formula	space group	case	method	remark	Sharvin conductance per unit width with E$_F$ shifted by -0.2 eV [G₀/nm]	Sharvin conductance per unit width with E$_F$ shifted by -0.1 eV [G₀/nm]	Sharvin conductance per unit width with E$_F$ shifted by +0.1 eV [G₀/nm]	Sharvin conductance per unit width with E$_F$ shifted by +0.2 eV [G₀/nm]
PtAl$_2$ intermetallic	#225	substrate-free layer, 1.67 nm thick, parallel to the (100) plane, 11-atomic-layer slab, Al termination on both surfaces, 300 K, current ∥ [001]	PBEsol + non-self-consistent spin-orbit coupling on rescaled r2SCAN geometries	not checked against measurements	14.3	14.6	14.3	14.1